Relaxed structures from a DFT study of SiCH3 adsorbed on Si-terminated HfSi(210) (axes b < c < a)

They can include metastable forms and reference structures, such as a clean host or a free molecule. Learned potentials proposed many of the starting structures, and made any amorphous part.

A slab (CH3Hf24Si25), relaxed in rev-vdW-DF2 with the first 20 atoms held:
53
Lattice="11.48 0 0 -4.7718 9.3161 0 0 0 22.5" pbc="T T F"
Si 0.788 1.233 6
Si 4.815 4.577 6
Si -1.598 5.891 6
Si 2.429 9.235 6
Hf 9.566 1.217 6.156
Hf 3.223 2.393 6.156
Hf 7.18 5.875 6.156
Hf 0.837 7.051 6.156
Hf 6.514 2.595 6.669
Hf 0.172 3.771 6.669
Hf 4.129 7.253 6.669
Hf -2.214 8.428 6.669
Si 4.923 0.411 6.825
Si 8.95 3.754 6.825
Si 2.537 5.069 6.825
Si 6.564 8.412 6.825
Si 2.329 3.303 8.543
Si 7.395 4.618 8.543
Si -0.057 7.961 8.543
Si 5.009 9.276 8.543
Hf 2.303 9.307 8.725
Hf 0.726 1.112 8.771
Hf 4.687 4.604 8.764
Hf -1.654 5.768 8.759
Hf 4.029 1.337 9.246
Hf 9.181 2.496 9.245
Hf 1.645 5.973 9.233
Hf 6.811 7.133 9.233
Si 4.085 7.165 9.34
Si -2.317 8.423 9.342
Si 6.457 2.53 9.394
Si 0.074 3.756 9.356
Si 2.423 7.941 11.031
Hf 2.237 3.34 11.187
Hf 7.364 4.544 11.189
Hf -0.209 8 11.179
Hf 4.946 9.181 11.239
Si -2.542 6.733 11.35
Si -0.159 2.077 11.364
Si 4.946 3.328 11.385
Hf 1.595 0.083 11.633
Hf -0.805 4.748 11.628
Hf 6.775 1.183 11.667
Hf 4.325 5.947 11.666
Si 9.035 2.603 12.034
Si 6.689 7.192 12.047
Si 4 1.196 12.083
Si 1.597 5.84 12.077
Si 3.403 8.214 13.155
H 1.418 7.961 14.684
C 2.491 8.149 14.826
H 2.914 7.345 15.446
H 2.622 9.106 15.352

A slab (CH3Hf24Si25), relaxed in rev-vdW-DF2 with the first 20 atoms held:
53
Lattice="11.48 0 0 -4.7718 9.3161 0 0 0 22.5" pbc="T T F"
Si 0.788 1.233 6
Si 4.815 4.577 6
Si -1.598 5.891 6
Si 2.429 9.235 6
Hf 9.566 1.217 6.156
Hf 3.223 2.393 6.156
Hf 7.18 5.875 6.156
Hf 0.837 7.051 6.156
Hf 6.514 2.595 6.669
Hf 0.172 3.771 6.669
Hf 4.129 7.253 6.669
Hf -2.214 8.428 6.669
Si 4.923 0.411 6.825
Si 8.95 3.754 6.825
Si 2.537 5.069 6.825
Si 6.564 8.412 6.825
Si 2.329 3.303 8.543
Si 7.395 4.618 8.543
Si -0.057 7.961 8.543
Si 5.009 9.276 8.543
Hf -1.614 5.746 8.72
Hf 0.729 1.116 8.769
Hf 4.685 4.607 8.759
Hf 2.297 9.257 8.76
Hf 4.03 1.356 9.224
Hf 9.18 2.485 9.25
Hf 1.65 5.994 9.248
Hf 6.772 7.162 9.237
Si 6.45 2.515 9.341
Si -2.312 8.447 9.343
Si 0.084 3.76 9.39
Si 4.059 7.181 9.366
Si -2.642 6.636 10.997
Hf 2.246 3.335 11.193
Hf 7.333 4.472 11.179
Hf -0.184 7.958 11.223
Hf 4.987 9.181 11.195
Si -0.143 2.072 11.387
Si 4.941 3.319 11.357
Si 2.553 7.972 11.356
Hf 6.743 1.251 11.623
Hf 4.345 5.889 11.634
Hf 1.611 0.033 11.697
Hf -0.833 4.806 11.667
Si 4.005 1.222 12.04
Si 9.048 2.544 12.081
Si 1.63 5.825 12.052
Si 6.649 7.188 12.086
Si -2.008 7.324 13.149
H -1.92 5.223 14.592
C -2.278 6.259 14.709
H 8.138 6.23 14.981
H -1.707 6.723 15.529

A slab (CH3Hf24Si25), relaxed in rev-vdW-DF2 with the first 20 atoms held:
53
Lattice="11.48 0 0 -4.7718 9.3161 0 0 0 22.5" pbc="T T F"
Si 0.788 1.233 6
Si 4.815 4.577 6
Si -1.598 5.891 6
Si 2.429 9.235 6
Hf 9.566 1.217 6.156
Hf 3.223 2.393 6.156
Hf 7.18 5.875 6.156
Hf 0.837 7.051 6.156
Hf 6.514 2.595 6.669
Hf 0.172 3.771 6.669
Hf 4.129 7.253 6.669
Hf -2.214 8.428 6.669
Si 4.923 0.411 6.825
Si 8.95 3.754 6.825
Si 2.537 5.069 6.825
Si 6.564 8.412 6.825
Si 2.329 3.303 8.543
Si 7.395 4.618 8.543
Si -0.057 7.961 8.543
Si 5.009 9.276 8.543
Hf 2.295 9.269 8.75
Hf 0.728 1.108 8.759
Hf 4.683 4.612 8.757
Hf -1.65 5.767 8.762
Hf 4.037 1.339 9.239
Hf 9.178 2.488 9.243
Hf 1.643 5.995 9.25
Si 4.064 7.18 9.349
Hf 6.797 7.161 9.281
Si 6.456 2.529 9.35
Si 0.076 3.755 9.357
Si -2.3 8.419 9.361
Hf 2.243 3.342 11.187
Hf 7.385 4.514 11.192
Hf -0.135 7.989 11.184
Hf 4.961 9.176 11.171
Si -0.15 2.096 11.327
Si 4.96 3.325 11.344
Si -2.518 6.734 11.336
Si 2.555 7.978 11.351
Hf 6.752 1.245 11.615
Hf -0.801 4.746 11.63
Hf 4.334 5.898 11.62
Hf 1.627 0.104 11.683
Si 4.027 1.2 12.06
Si 9.041 2.55 12.063
Si 1.599 5.845 12.071
Si 6.64 7.141 12.091
Si 6.65 9.134 13.531
H 4.427 8.777 14.685
C 5.444 9.055 14.993
H 10.183 0.733 15.465
H 5.809 8.327 15.734

A slab (CH3Hf24Si25), relaxed in rev-vdW-DF2 with the first 20 atoms held:
53
Lattice="11.48 0 0 -4.7718 9.3161 0 0 0 22.5" pbc="T T F"
Si 0.788 1.233 6
Si 4.815 4.577 6
Si -1.598 5.891 6
Si 2.429 9.235 6
Hf 9.566 1.217 6.156
Hf 3.223 2.393 6.156
Hf 7.18 5.875 6.156
Hf 0.837 7.051 6.156
Hf 6.514 2.595 6.669
Hf 0.172 3.771 6.669
Hf 4.129 7.253 6.669
Hf -2.214 8.428 6.669
Si 4.923 0.411 6.825
Si 8.95 3.754 6.825
Si 2.537 5.069 6.825
Si 6.564 8.412 6.825
Si 2.329 3.303 8.543
Si 7.395 4.618 8.543
Si -0.057 7.961 8.543
Si 5.009 9.276 8.543
Hf 7.075 -0.001 8.715
Hf 0.727 1.112 8.768
Hf 4.688 4.604 8.762
Hf -1.651 5.767 8.763
Hf 4.029 1.339 9.246
Hf 1.644 5.968 9.232
Hf 6.809 7.132 9.229
Hf 9.18 2.491 9.251
Si 4.088 7.162 9.345
Si -2.318 8.422 9.342
Si 6.454 2.533 9.394
Si 0.073 3.754 9.359
Si 2.421 7.952 10.991
Hf 2.238 3.345 11.189
Hf 7.373 4.537 11.194
Hf -0.21 7.999 11.178
Hf 4.937 9.177 11.227
Si -0.159 2.071 11.362
Si 4.95 3.328 11.386
Si -2.539 6.729 11.352
Hf 1.597 0.081 11.634
Hf -0.803 4.744 11.633
Hf 6.776 1.177 11.662
Hf 4.327 5.946 11.692
Si 6.688 7.194 12.041
Si 3.998 1.196 12.079
Si 9.035 2.584 12.051
Si 1.598 5.857 12.087
Si 3.346 8.068 13.143
H 6.451 0.023 14.595
C 2.332 8.458 14.711
H 1.709 7.599 14.997
H 3.046 8.672 15.522

A slab (CH3Hf24Si25), relaxed in rev-vdW-DF2 with the first 20 atoms held:
53
Lattice="11.48 0 0 -4.7718 9.3161 0 0 0 22.5" pbc="T T F"
Si 0.788 1.233 6
Si 4.815 4.577 6
Si -1.598 5.891 6
Si 2.429 9.235 6
Hf 9.566 1.217 6.156
Hf 3.223 2.393 6.156
Hf 7.18 5.875 6.156
Hf 0.837 7.051 6.156
Hf 6.514 2.595 6.669
Hf 0.172 3.771 6.669
Hf 4.129 7.253 6.669
Hf -2.214 8.428 6.669
Si 4.923 0.411 6.825
Si 8.95 3.754 6.825
Si 2.537 5.069 6.825
Si 6.564 8.412 6.825
Si 2.329 3.303 8.543
Si 7.395 4.618 8.543
Si -0.057 7.961 8.543
Si 5.009 9.276 8.543
Hf 2.299 9.27 8.746
Hf 0.737 1.098 8.768
Hf 4.687 4.612 8.758
Hf -1.647 5.761 8.765
Hf 9.184 2.483 9.239
Hf 1.643 5.992 9.243
Hf 4.026 1.337 9.254
Si 6.458 2.523 9.348
Si 0.082 3.755 9.35
Hf 6.8 7.151 9.262
Si 4.068 7.174 9.352
Si -2.298 8.412 9.362
Hf 2.253 3.34 11.182
Hf 7.403 4.501 11.18
Hf -0.127 7.987 11.185
Hf 4.977 9.183 11.206
Si -0.136 2.098 11.323
Si 4.969 3.328 11.349
Si -2.484 6.726 11.346
Si 2.561 7.974 11.324
Hf 6.752 1.243 11.619
Hf -0.782 4.735 11.632
Hf 4.349 5.898 11.629
Hf 1.618 0.09 11.692
Si 9.05 2.56 12.049
Si 4.034 1.194 12.054
Si 1.612 5.848 12.068
Si 6.718 7.075 12.06
Si 6.206 8.966 13.466
H 2.111 0.249 13.843
C 1.127 0.087 14.391
H 0.983 1.02 14.955
H -3.41 8.585 15.089
